Calculated properties

a short-circuited Pt(111)/wurtzite Al0.67Sc0.33N(0001)/Pt(111) capacitor (8 cation planes thick, ordered alloy with zigzag chains of the rarer cation, fcc Pt strained to fit the film, abrupt single-domain model, with Si in place of all the outermost cations at its top interface) was studied in LDA on r²SCAN+rVV10 geometries (remark: not checked against measurements; an electrode reconstructed), where its average electron barrier of the two contacts, poled up minus poled down equals 0.15 eV and its [E(P↑) − E(P↓)]/A equals 0.54 J/m2. Within ωB97X-D3(BJ), gaseous InMe(iPr) (name: isopropyl(methyl)indium) is found to have a shortest In–C bond length (central atom to ligand) of 2.189 Å, a max. central atom-ligand distance d(In-C) of 2.217 Å and an angle C-In-C of 114 °. Within DFT (PBEsol), the band of the O-H stretch of OH bonded to Si (one mode per cell) at the reacting site after the step Mo(CO)6 → Mo(CO)5* + CO on α-cristobalite SiO2(101) slab bearing 4.9 single silanols (≡Si-OH) per square nanometer of surface (cell area 1.6 nm²) (remark: not checked against measurements; the product may have lower forms) is found to have an IR intensity per cell with the field normal to the surface of 39 km/mol. An O atom (neighbours Ga at 1.87 Å (which has 4 O), In at 2.11 Å (5 O), In at 2.22 Å (5 O)) in amorphous multicomponent oxide with In, Ga and Zn cations in a mole ratio of 10:1:1 (no defects, quench #1) was studied in r²SCAN ΔSCF (remark: not checked against measurements; a learned potential made the glass), where its XPS chemical shift ΔE_b of the O 1s level relative to its mean in the defect-free film equals 0.56 eV.